Simulation summary

Au(111) in contact with Sc2O3(110); r2SCAN+rVV10 (remark: this method failed a lab check: a work of adhesion's change between two substrates); separation work 0.91 J/m2; W_adh (upper limit 2 × metal surface energy) 0.91 J/m2; Young contact angle θ_Y 105 deg
TaAs(001) [I4_1md] on Bi2TeO6(010) [Cmce]; r2SCAN+rVV10; shortest nearest-neighbour distance across the interface 1.96 angstrom; interface dipole potential 0.86 eV
ErPt3/β-Ga2O3(100) interface; r2SCAN with HSE06 band edges (remark: this method failed its lab check; 4f levels left out); n-SBH 0.14 eV; p-SBH 4.05 eV
junction between Al0.0625Ga0.9375As and Al0.3125Ga0.6875As, (001) orientation, at the in-plane lattice constant of GaAs; HSE06 + SOC; ΔE_c (second layer relative to the first layer) 0.200 eV; ΔE_v (first layer relative to the second layer) 0.145 eV; calculated energy gap of the first layer 1.373 eV; calculated energy gap of the second layer 1.718 eV
MoTe2(001) [P2_1/m] on SrTiO3(110) [Pm-3m]; r2SCAN+rVV10; shortest nearest-neighbour distance across the interface 2.95 angstrom; interface dipole potential -0.04 eV
Si0.8Hf0.2O1.71N0.19/GaN; r2SCAN with hybrid band edges (remark: a learned potential made the glass; this method failed a lab check: barrier for electrons); CBO (insulator relative to the semiconductor) 3.269 eV
AlGaO3/single-layer WS2; dielectric-dependent PBE0 (remark: a learned potential made the glass; this method failed its lab check); calculated E_g (insulator) 5.827 eV
I222 Ag2BaSnS4(001) on P63mc CdS(11-20); r2SCAN+rVV10; ideal work of separation (W_sep) 0.73 J/m2; shortest nearest-neighbour distance across the interface 2.58 angstrom; interface dipole potential -0.19 eV
P21/c HfO2(11-1) on I4/mmm WSi2(001); r2SCAN+rVV10 (remark: this method missed its lab check); out-of-plane high-frequency dielectric constant of the film 4.52
junction between KNbO3 and PbZr0.75Ti0.25O3, (001) orientation, at the in-plane lattice constant of KNbO3; a dielectric-dependent hybrid + SOC; ΔE_v (first layer relative to the second layer) -0.948 eV; calculated energy gap of the first layer 2.889 eV; calculated energy gap of the second layer 2.939 eV
monolayer MoSi2N4 on Bi(0001); r2SCAN+rVV10 with HSE06 band edges (remark: this method failed a lab check: a barrier's change between two contacts, against spectra); n-SBH 0.203 eV; p-SBH 2.174 eV
LaZn5(0001) [P6/mmm] on Pd2Si(11-21) [P-62m]; r2SCAN+rVV10; ideal work of separation (W_sep) 2.87 J/m2; shortest nearest-neighbour distance across the interface 2.39 angstrom; contact potential difference V_CPD -0.61 eV
AgAlS2(110) [I-42d]/AgGaS2(110) [I-42d] interface, fit 2; HSE (remark: not checked against measurements); ΔE_v (film relative to the substrate) -0.27 eV; ΔE_c (film relative to the substrate) 0.64 eV
Ru(0001) in contact with tetragonal zirconia-structured ZrO2(101); r2SCAN+rVV10 (remark: this method failed a lab check: a work of adhesion's change between two substrates); separation work 1.72 J/m2; W_adh (upper limit 2 × metal surface energy) 1.72 J/m2; Young contact angle θ_Y 118 deg
Cmc21 WP2(010) on P21/m ZrS3(001); r2SCAN+rVV10; shortest nearest-neighbour distance across the interface 3.31 angstrom; interface dipole potential 0.05 eV
YIr2/Ge(111) interface; r2SCAN with HSE06 band edges (remark: this method failed its lab check); n-SBH 0.39 eV; p-SBH 0.27 eV
InGaAs2(112) [P-4m2] [zincblende (110)]/InAs(110) [F-43m] interface, fit 2; r2SCAN+rVV10 with dielectric-dependent hybrid r2SCAN band edges (remark: not checked against measurements); ΔE_v (film relative to the substrate) 0.03 eV; ΔE_c (film relative to the substrate) 0.34 eV
PdSi/Si(111) interface, with S segregation; r²SCAN; specific interface energy γ_i 0.48 J/m2
RhTe/4H-SiC(0001) interface; r2SCAN with HSE06 band edges (remark: this method failed its lab check); n-SBH 0.66 eV; p-SBH 2.48 eV
Fm-3m Au(111) on I4/mmm Bi2O2Se(103); r2SCAN+rVV10 (remark: this method failed a lab check: work of separation); ideal work of separation (W_sep) 0.96 J/m2
Td-WTe2/single-layer TiS3 junction; r2SCAN+rVV10; work per unit area to rigidly separate the interface 0.295 J/m2; sheet-to-surface distance 3.351 angstrom; contact work function 4.749 eV; change in E_vac after adding the 2D layer 0.318 eV
Mn2Ga5/6H-SiC(0001) interface; r2SCAN with HSE06 band edges (remark: this method failed its lab check); n-SBH 0.97 eV; p-SBH 1.94 eV
Ti3AlC(100) [Pm-3m] on an AgAlO2(10-10) [P6_3/mmc] substrate; r2SCAN+rVV10 with HSE06 band edges (remark: this method failed a lab check: a barrier's change between two metals on one substrate); n-SBH 0.98 eV; p-SBH 1.89 eV
CoGa3(100) [P4_2/mnm] on NbSi2(10-10) [P6_222]; r2SCAN+rVV10; ideal work of separation (W_sep) 2.96 J/m2; shortest nearest-neighbour distance across the interface 2.20 angstrom; contact potential difference V_CPD 0.63 eV